Computed values

| formula | space group | system | method | volume [Å³/atom] |
|---|---|---|---|---|
| Zn3GaAlO6 | R3m | +1.5% uniaxial strain along [0001] | DFT (PBEsol) | 10.9 |